Computed values

Boltzmann equation in r²SCAN, with Mg's mass set to 2 run on MgTi4O9 (space group C2/m), temperature: 300, mass of: Mg, mass: 2.0 finished: Tr(κph)/3 at T = 300 K from the phonon Boltzmann equation at the r2SCAN level, with one atomic species assigned a different mass = 3.75 W m-1 K-1, direction-averaged κL at 300 K without isotope scattering (r2SCAN phonon BTE, modified atomic mass for one element) = 3.75 W m-1 K-1, mean relative phonon linewidth at 300 K (BTE, r2SCAN, one element's mass changed) = 6.23 %, off-diagonal share of the phonon thermal conductivity at 300 K from r2SCAN Boltzmann transport with one atomic species assigned a different mass = 32.66 %, four-phonon scattering fraction for heat-carrying modes at 300 K from the Boltzmann transport equation with r2SCAN and an altered atomic mass for one element = 9.8 %, phonon MFP at 50% κL accumulation at 300 K from the r2SCAN BTE with the atomic mass of one element modified = 7.9 nm
Boltzmann equation in r²SCAN, with Se's mass set to 127.6 run on AgCuCdSiSe4 (space group I-4, no. 82), temperature: 300, mass of: Se, mass: 127.6 finished: Tr(κph)/3 at T = 300 K from the phonon Boltzmann equation at the r2SCAN level, with one atomic species assigned a different mass = 1.17 W m-1 K-1, lattice thermal conductivity along the most conductive direction at 300 K (BTE, r2SCAN, atomic mass of one element changed) = 1.27 W m-1 K-1, lattice thermal conductivity along the least conductive direction at 300 K (BTE, r2SCAN, one element's atomic mass modified) = 0.99 W m-1 K-1, lattice thermal conductivity anisotropy κ_max/κ_min at 300 K with one element's mass changed (BTE, r2SCAN) = 1.28, direction-averaged κL at 300 K without isotope scattering (r2SCAN phonon BTE, modified atomic mass for one element) = 1.20 W m-1 K-1, mean relative phonon linewidth at 300 K (BTE, r2SCAN, one element's mass changed) = 3.97 %
Boltzmann equation in r²SCAN+rVV10, with Sr's mass set to 24.3 run on Sr3Se2S (space group Cc), temperature: 300, grain: 20, mass of: Sr, mass: 24.3 finished: Tr(κph)/3 at T = 300 K from the phonon Boltzmann equation at the r2SCAN level, with one atomic species assigned a different mass = 2.24 W m-1 K-1, lattice thermal conductivity along the most conductive direction at 300 K (BTE, r2SCAN, atomic mass of one element changed) = 2.39 W m-1 K-1, lattice thermal conductivity along the least conductive direction at 300 K (BTE, r2SCAN, one element's atomic mass modified) = 2.05 W m-1 K-1, lattice thermal conductivity anisotropy κ_max/κ_min at 300 K with one element's mass changed (BTE, r2SCAN) = 1.17, direction-averaged κL at 300 K without isotope scattering (r2SCAN phonon BTE, modified atomic mass for one element) = 2.26 W m-1 K-1, mean relative phonon linewidth at 300 K (BTE, r2SCAN, one element's mass changed) = 1.92 %
Boltzmann equation in r²SCAN, with Cd's mass set to 65.4 run on CdZnTeSe (space group R3m, no. 160), temperature: 300, mass of: Cd, mass: 65.4 finished: Tr(κph)/3 at T = 300 K from the phonon Boltzmann equation at the r2SCAN level, with one atomic species assigned a different mass = 8.27 W m-1 K-1, lattice thermal conductivity along the most conductive direction at 300 K (BTE, r2SCAN, atomic mass of one element changed) = 8.68 W m-1 K-1, lattice thermal conductivity along the least conductive direction at 300 K (BTE, r2SCAN, one element's atomic mass modified) = 7.43 W m-1 K-1, lattice thermal conductivity anisotropy κ_max/κ_min at 300 K with one element's mass changed (BTE, r2SCAN) = 1.17, direction-averaged κL at 300 K without isotope scattering (r2SCAN phonon BTE, modified atomic mass for one element) = 8.44 W m-1 K-1, mean relative phonon linewidth at 300 K (BTE, r2SCAN, one element's mass changed) = 1.38 %
Boltzmann equation in r²SCAN, with O's mass set to 300 run on AuAsO4 (space group C2/c, no. 15), temperature: 300, mass of: O, mass: 300.0 finished: Tr(κph)/3 at T = 300 K from the phonon Boltzmann equation at the r2SCAN level, with one atomic species assigned a different mass = 2.32 W m-1 K-1, lattice thermal conductivity along the most conductive direction at 300 K (BTE, r2SCAN, atomic mass of one element changed) = 3.37 W m-1 K-1, lattice thermal conductivity along the least conductive direction at 300 K (BTE, r2SCAN, one element's atomic mass modified) = 1.27 W m-1 K-1, lattice thermal conductivity anisotropy κ_max/κ_min at 300 K with one element's mass changed (BTE, r2SCAN) = 2.65, direction-averaged κL at 300 K without isotope scattering (r2SCAN phonon BTE, modified atomic mass for one element) = 2.32 W m-1 K-1, mean relative phonon linewidth at 300 K (BTE, r2SCAN, one element's mass changed) = 1.36 %
Boltzmann equation in r²SCAN, with Hg's mass set to 65.4 run on mercury beryllium telluride Hg2BeTe3 (space group Cmc21, no. 36), temperature: 300, mass of: Hg, mass: 65.4 finished: Tr(κph)/3 at T = 300 K from the phonon Boltzmann equation at the r2SCAN level, with one atomic species assigned a different mass = 1.46 W m-1 K-1, lattice thermal conductivity along the most conductive direction at 300 K (BTE, r2SCAN, atomic mass of one element changed) = 1.60 W m-1 K-1, lattice thermal conductivity along the least conductive direction at 300 K (BTE, r2SCAN, one element's atomic mass modified) = 1.32 W m-1 K-1, lattice thermal conductivity anisotropy κ_max/κ_min at 300 K with one element's mass changed (BTE, r2SCAN) = 1.21, direction-averaged κL at 300 K without isotope scattering (r2SCAN phonon BTE, modified atomic mass for one element) = 1.46 W m-1 K-1, mean relative phonon linewidth at 300 K (BTE, r2SCAN, one element's mass changed) = 3.40 %
Boltzmann equation in r²SCAN, with Sn's mass set to 47.9 run on LuSnSbO6 (space group P312, no. 149), temperature: 300, mass of: Sn, mass: 47.9 finished: Tr(κph)/3 at T = 300 K from the phonon Boltzmann equation at the r2SCAN level, with one atomic species assigned a different mass = 13.15 W m-1 K-1, lattice thermal conductivity along the most conductive direction at 300 K (BTE, r2SCAN, atomic mass of one element changed) = 13.97 W m-1 K-1, lattice thermal conductivity along the least conductive direction at 300 K (BTE, r2SCAN, one element's atomic mass modified) = 11.53 W m-1 K-1, lattice thermal conductivity anisotropy κ_max/κ_min at 300 K with one element's mass changed (BTE, r2SCAN) = 1.21, direction-averaged κL at 300 K without isotope scattering (r2SCAN phonon BTE, modified atomic mass for one element) = 13.22 W m-1 K-1, mean relative phonon linewidth at 300 K (BTE, r2SCAN, one element's mass changed) = 0.90 %
Boltzmann equation in r²SCAN+rVV10, with Li's mass set to 63.5 run on Li2Ba2ThS5 (space group C2/m), temperature: 300, mass of: Li, mass: 63.5 finished: Tr(κph)/3 at T = 300 K from the phonon Boltzmann equation at the r2SCAN level, with one atomic species assigned a different mass = 1.82 W m-1 K-1, lattice thermal conductivity along the most conductive direction at 300 K (BTE, r2SCAN, atomic mass of one element changed) = 2.77 W m-1 K-1, lattice thermal conductivity along the least conductive direction at 300 K (BTE, r2SCAN, one element's atomic mass modified) = 1.19 W m-1 K-1, lattice thermal conductivity anisotropy κ_max/κ_min at 300 K with one element's mass changed (BTE, r2SCAN) = 2.33, direction-averaged κL at 300 K without isotope scattering (r2SCAN phonon BTE, modified atomic mass for one element) = 1.85 W m-1 K-1, mean relative phonon linewidth at 300 K (BTE, r2SCAN, one element's mass changed) = 2.89 %
Boltzmann equation in r²SCAN, with Zn's mass set to 24.3 run on ordered Mg0.8Zn0.2O (space group C2/m, no. 12), temperature: 300, mass of: Zn, mass: 24.3 finished: Tr(κph)/3 at T = 300 K from the phonon Boltzmann equation at the r2SCAN level, with one atomic species assigned a different mass = 29.77 W m-1 K-1, lattice thermal conductivity along the most conductive direction at 300 K (BTE, r2SCAN, atomic mass of one element changed) = 34.24 W m-1 K-1, lattice thermal conductivity along the least conductive direction at 300 K (BTE, r2SCAN, one element's atomic mass modified) = 24.98 W m-1 K-1, lattice thermal conductivity anisotropy κ_max/κ_min at 300 K with one element's mass changed (BTE, r2SCAN) = 1.37, direction-averaged κL at 300 K without isotope scattering (r2SCAN phonon BTE, modified atomic mass for one element) = 31.40 W m-1 K-1, mean relative phonon linewidth at 300 K (BTE, r2SCAN, one element's mass changed) = 1.02 %
Boltzmann equation in r²SCAN, with Zn's mass set to 28 run on ZnBeSi2N4 (space group I-4, no. 82), temperature: 300, mass of: Zn, mass: 28.0 finished: Tr(κph)/3 at T = 300 K from the phonon Boltzmann equation at the r2SCAN level, with one atomic species assigned a different mass = 77.86 W m-1 K-1, lattice thermal conductivity along the most conductive direction at 300 K (BTE, r2SCAN, atomic mass of one element changed) = 88.80 W m-1 K-1, lattice thermal conductivity along the least conductive direction at 300 K (BTE, r2SCAN, one element's atomic mass modified) = 72.40 W m-1 K-1, lattice thermal conductivity anisotropy κ_max/κ_min at 300 K with one element's mass changed (BTE, r2SCAN) = 1.23, direction-averaged κL at 300 K without isotope scattering (r2SCAN phonon BTE, modified atomic mass for one element) = 81.59 W m-1 K-1, mean relative phonon linewidth at 300 K (BTE, r2SCAN, one element's mass changed) = 0.34 %
Boltzmann equation in r²SCAN, with Sn's mass set to 72.6 run on intermetallic OsSn (space group P213, no. 198), temperature: 300, mass of: Sn, mass: 72.6 finished: Tr(κph)/3 at T = 300 K from the phonon Boltzmann equation at the r2SCAN level, with one atomic species assigned a different mass = 3.86 W m-1 K-1, lattice thermal conductivity along the most conductive direction at 300 K (BTE, r2SCAN, atomic mass of one element changed) = 3.86 W m-1 K-1, lattice thermal conductivity along the least conductive direction at 300 K (BTE, r2SCAN, one element's atomic mass modified) = 3.86 W m-1 K-1, lattice thermal conductivity anisotropy κ_max/κ_min at 300 K with one element's mass changed (BTE, r2SCAN) = 1.00, direction-averaged κL at 300 K without isotope scattering (r2SCAN phonon BTE, modified atomic mass for one element) = 3.88 W m-1 K-1, mean relative phonon linewidth at 300 K (BTE, r2SCAN, one element's mass changed) = 1.66 %
Boltzmann equation in r²SCAN, with O's mass set to 12 run on Zn2GaO2N (space group Cmc21, no. 36), temperature: 300, mass of: O, mass: 12.0 finished: Tr(κph)/3 at T = 300 K from the phonon Boltzmann equation at the r2SCAN level, with one atomic species assigned a different mass = 39.30 W m-1 K-1, lattice thermal conductivity along the most conductive direction at 300 K (BTE, r2SCAN, atomic mass of one element changed) = 43.66 W m-1 K-1, lattice thermal conductivity along the least conductive direction at 300 K (BTE, r2SCAN, one element's atomic mass modified) = 35.06 W m-1 K-1, lattice thermal conductivity anisotropy κ_max/κ_min at 300 K with one element's mass changed (BTE, r2SCAN) = 1.25, direction-averaged κL at 300 K without isotope scattering (r2SCAN phonon BTE, modified atomic mass for one element) = 42.20 W m-1 K-1, mean relative phonon linewidth at 300 K (BTE, r2SCAN, one element's mass changed) = 0.74 %
Boltzmann equation in r²SCAN, with Ag's mass set to 23 run on silver zinc gallium telluride AgZnGaTe3 (space group Cm, no. 8), temperature: 300, mass of: Ag, mass: 23.0 finished: Tr(κph)/3 at T = 300 K from the phonon Boltzmann equation at the r2SCAN level, with one atomic species assigned a different mass = 5.68 W m-1 K-1, lattice thermal conductivity along the most conductive direction at 300 K (BTE, r2SCAN, atomic mass of one element changed) = 6.46 W m-1 K-1, lattice thermal conductivity along the least conductive direction at 300 K (BTE, r2SCAN, one element's atomic mass modified) = 4.94 W m-1 K-1, lattice thermal conductivity anisotropy κ_max/κ_min at 300 K with one element's mass changed (BTE, r2SCAN) = 1.31, direction-averaged κL at 300 K without isotope scattering (r2SCAN phonon BTE, modified atomic mass for one element) = 5.77 W m-1 K-1, mean relative phonon linewidth at 300 K (BTE, r2SCAN, one element's mass changed) = 2.30 %
Boltzmann equation in r²SCAN, with Ge's mass set to 28.1 run on NaScGe2O6 (space group C2/c, no. 15), temperature: 300, mass of: Ge, mass: 28.1 finished: Tr(κph)/3 at T = 300 K from the phonon Boltzmann equation at the r2SCAN level, with one atomic species assigned a different mass = 2.97 W m-1 K-1, lattice thermal conductivity along the most conductive direction at 300 K (BTE, r2SCAN, atomic mass of one element changed) = 4.09 W m-1 K-1, lattice thermal conductivity along the least conductive direction at 300 K (BTE, r2SCAN, one element's atomic mass modified) = 2.34 W m-1 K-1, lattice thermal conductivity anisotropy κ_max/κ_min at 300 K with one element's mass changed (BTE, r2SCAN) = 1.75, direction-averaged κL at 300 K without isotope scattering (r2SCAN phonon BTE, modified atomic mass for one element) = 2.98 W m-1 K-1, mean relative phonon linewidth at 300 K (BTE, r2SCAN, one element's mass changed) = 3.40 %
Boltzmann equation in r²SCAN, with In's mass set to 27 run on indium aluminum nitride InAl2N3 (space group Cmc21, no. 36), temperature: 300, mass of: In, mass: 27.0 finished: Tr(κph)/3 at T = 300 K from the phonon Boltzmann equation at the r2SCAN level, with one atomic species assigned a different mass = 125.86 W m-1 K-1, lattice thermal conductivity along the most conductive direction at 300 K (BTE, r2SCAN, atomic mass of one element changed) = 130.11 W m-1 K-1, lattice thermal conductivity along the least conductive direction at 300 K (BTE, r2SCAN, one element's atomic mass modified) = 117.47 W m-1 K-1, lattice thermal conductivity anisotropy κ_max/κ_min at 300 K with one element's mass changed (BTE, r2SCAN) = 1.11, direction-averaged κL at 300 K without isotope scattering (r2SCAN phonon BTE, modified atomic mass for one element) = 126.07 W m-1 K-1, mean relative phonon linewidth at 300 K (BTE, r2SCAN, one element's mass changed) = 0.20 %
Boltzmann equation in r²SCAN, with Rh's mass set to 45 run on spinel zinc rhodate, temperature: 300, grain: 20, mass of: Rh, mass: 45.0 finished: Tr(κph)/3 at T = 300 K from the phonon Boltzmann equation at the r2SCAN level, with one atomic species assigned a different mass = 37.64 W m-1 K-1, lattice thermal conductivity along the most conductive direction at 300 K (BTE, r2SCAN, atomic mass of one element changed) = 37.64 W m-1 K-1, lattice thermal conductivity along the least conductive direction at 300 K (BTE, r2SCAN, one element's atomic mass modified) = 37.64 W m-1 K-1, lattice thermal conductivity anisotropy κ_max/κ_min at 300 K with one element's mass changed (BTE, r2SCAN) = 1.00, direction-averaged κL at 300 K without isotope scattering (r2SCAN phonon BTE, modified atomic mass for one element) = 38.59 W m-1 K-1, mean relative phonon linewidth at 300 K (BTE, r2SCAN, one element's mass changed) = 0.61 %
Boltzmann equation in r²SCAN, with Mg's mass set to 65.4 run on ordered MgSe0.5S0.5 (space group P-4m2, no. 115), temperature: 300, grain: 20, mass of: Mg, mass: 65.4 finished: Tr(κph)/3 at T = 300 K from the phonon Boltzmann equation at the r2SCAN level, with one atomic species assigned a different mass = 15.51 W m-1 K-1, lattice thermal conductivity along the most conductive direction at 300 K (BTE, r2SCAN, atomic mass of one element changed) = 16.42 W m-1 K-1, lattice thermal conductivity along the least conductive direction at 300 K (BTE, r2SCAN, one element's atomic mass modified) = 13.69 W m-1 K-1, lattice thermal conductivity anisotropy κ_max/κ_min at 300 K with one element's mass changed (BTE, r2SCAN) = 1.20, direction-averaged κL at 300 K without isotope scattering (r2SCAN phonon BTE, modified atomic mass for one element) = 16.47 W m-1 K-1, mean relative phonon linewidth at 300 K (BTE, r2SCAN, one element's mass changed) = 1.02 %
Boltzmann equation in r²SCAN, with Po's mass set to 40 run on calcium polonide (space group Fm-3m, no. 225), temperature: 300, mass of: Po, mass: 40.0 finished: Tr(κph)/3 at T = 300 K from the phonon Boltzmann equation at the r2SCAN level, with one atomic species assigned a different mass = 12.92 W m-1 K-1, lattice thermal conductivity along the most conductive direction at 300 K (BTE, r2SCAN, atomic mass of one element changed) = 12.92 W m-1 K-1, lattice thermal conductivity along the least conductive direction at 300 K (BTE, r2SCAN, one element's atomic mass modified) = 12.92 W m-1 K-1, lattice thermal conductivity anisotropy κ_max/κ_min at 300 K with one element's mass changed (BTE, r2SCAN) = 1.00, direction-averaged κL at 300 K without isotope scattering (r2SCAN phonon BTE, modified atomic mass for one element) = 13.14 W m-1 K-1, mean relative phonon linewidth at 300 K (BTE, r2SCAN, one element's mass changed) = 1.14 %
Boltzmann equation in r²SCAN, with Mg's mass set to 114.8 run on magnesium indium gallium telluride MgInGaTe4 (space group I-4, no. 82), temperature: 300, mass of: Mg, mass: 114.8 finished: Tr(κph)/3 at T = 300 K from the phonon Boltzmann equation at the r2SCAN level, with one atomic species assigned a different mass = 3.19 W m-1 K-1, lattice thermal conductivity along the most conductive direction at 300 K (BTE, r2SCAN, atomic mass of one element changed) = 3.33 W m-1 K-1, lattice thermal conductivity along the least conductive direction at 300 K (BTE, r2SCAN, one element's atomic mass modified) = 3.12 W m-1 K-1, lattice thermal conductivity anisotropy κ_max/κ_min at 300 K with one element's mass changed (BTE, r2SCAN) = 1.07, direction-averaged κL at 300 K without isotope scattering (r2SCAN phonon BTE, modified atomic mass for one element) = 3.25 W m-1 K-1, mean relative phonon linewidth at 300 K (BTE, r2SCAN, one element's mass changed) = 1.00 %
Boltzmann equation in r²SCAN+rVV10, with Si's mass set to 72.6 run on zinc-blende GeSi (space group F-43m), temperature: 300, mass of: Si, mass: 72.6 finished: Tr(κph)/3 at T = 300 K from the phonon Boltzmann equation at the r2SCAN level, with one atomic species assigned a different mass = 79.36 W m-1 K-1, lattice thermal conductivity along the most conductive direction at 300 K (BTE, r2SCAN, atomic mass of one element changed) = 79.36 W m-1 K-1, lattice thermal conductivity along the least conductive direction at 300 K (BTE, r2SCAN, one element's atomic mass modified) = 79.36 W m-1 K-1, lattice thermal conductivity anisotropy κ_max/κ_min at 300 K with one element's mass changed (BTE, r2SCAN) = 1.00, direction-averaged κL at 300 K without isotope scattering (r2SCAN phonon BTE, modified atomic mass for one element) = 87.81 W m-1 K-1, mean relative phonon linewidth at 300 K (BTE, r2SCAN, one element's mass changed) = 0.40 %
Boltzmann equation in r²SCAN, with Ag's mass set to 63.5 run on Ag3Ga3SiSe8 (space group P-4, no. 81), temperature: 300, mass of: Ag, mass: 63.5 finished: Tr(κph)/3 at T = 300 K from the phonon Boltzmann equation at the r2SCAN level, with one atomic species assigned a different mass = 1.09 W m-1 K-1, lattice thermal conductivity along the most conductive direction at 300 K (BTE, r2SCAN, atomic mass of one element changed) = 1.13 W m-1 K-1, lattice thermal conductivity along the least conductive direction at 300 K (BTE, r2SCAN, one element's atomic mass modified) = 1.00 W m-1 K-1, lattice thermal conductivity anisotropy κ_max/κ_min at 300 K with one element's mass changed (BTE, r2SCAN) = 1.12, direction-averaged κL at 300 K without isotope scattering (r2SCAN phonon BTE, modified atomic mass for one element) = 1.09 W m-1 K-1, mean relative phonon linewidth at 300 K (BTE, r2SCAN, one element's mass changed) = 3.94 %
Boltzmann equation in r²SCAN, with Mg's mass set to 65.4 run on pyrite-type MgSe2, temperature: 300, mass of: Mg, mass: 65.4 finished: Tr(κph)/3 at T = 300 K from the phonon Boltzmann equation at the r2SCAN level, with one atomic species assigned a different mass = 4.52 W m-1 K-1, lattice thermal conductivity along the most conductive direction at 300 K (BTE, r2SCAN, atomic mass of one element changed) = 4.52 W m-1 K-1, lattice thermal conductivity along the least conductive direction at 300 K (BTE, r2SCAN, one element's atomic mass modified) = 4.52 W m-1 K-1, lattice thermal conductivity anisotropy κ_max/κ_min at 300 K with one element's mass changed (BTE, r2SCAN) = 1.00, direction-averaged κL at 300 K without isotope scattering (r2SCAN phonon BTE, modified atomic mass for one element) = 4.67 W m-1 K-1, mean relative phonon linewidth at 300 K (BTE, r2SCAN, one element's mass changed) = 1.73 %
Boltzmann equation in r²SCAN, with Ba's mass set to 300 run on Ba4OF6 (space group P42/nmc, no. 137), temperature: 300, mass of: Ba, mass: 300.0 finished: Tr(κph)/3 at T = 300 K from the phonon Boltzmann equation at the r2SCAN level, with one atomic species assigned a different mass = 3.89 W m-1 K-1, lattice thermal conductivity along the most conductive direction at 300 K (BTE, r2SCAN, atomic mass of one element changed) = 4.02 W m-1 K-1, lattice thermal conductivity along the least conductive direction at 300 K (BTE, r2SCAN, one element's atomic mass modified) = 3.61 W m-1 K-1, lattice thermal conductivity anisotropy κ_max/κ_min at 300 K with one element's mass changed (BTE, r2SCAN) = 1.11, direction-averaged κL at 300 K without isotope scattering (r2SCAN phonon BTE, modified atomic mass for one element) = 3.92 W m-1 K-1, mean relative phonon linewidth at 300 K (BTE, r2SCAN, one element's mass changed) = 3.08 %
Boltzmann equation in r²SCAN+rVV10, with Ga's mass set to 7 run on hafnium gallium nitride Hf2GaN (space group P63/mmc, no. 194), temperature: 300, mass of: Ga, mass: 7.0 (remark: without scattering by electrons; metallic, and in good metals electrons carry most of the heat; the lattice part leaves out scattering by electrons, so may be too high) finished: Tr(κph)/3 at T = 300 K from the phonon Boltzmann equation at the r2SCAN level, with one atomic species assigned a different mass = 52.63 W m-1 K-1, lattice thermal conductivity along the most conductive direction at 300 K (BTE, r2SCAN, atomic mass of one element changed) = 61.65 W m-1 K-1, lattice thermal conductivity along the least conductive direction at 300 K (BTE, r2SCAN, one element's atomic mass modified) = 34.60 W m-1 K-1, lattice thermal conductivity anisotropy κ_max/κ_min at 300 K with one element's mass changed (BTE, r2SCAN) = 1.78, direction-averaged κL at 300 K without isotope scattering (r2SCAN phonon BTE, modified atomic mass for one element) = 59.76 W m-1 K-1, lattice thermal conductivity along the a axis at 300 K from the Boltzmann transport equation in r2SCAN with the atomic mass of one element changed = 61.65 W m-1 K-1